r2SCAN gives Ga5Si11As4 (No. 6) a mean atomic volume of 21.3 Å³/atom.
r2SCAN predicts that Sr2MgWN4 (No. 82) has a mass density of 5.68 g cm⁻³ and an atomisation energy per atom of 5.13 eV atom⁻¹.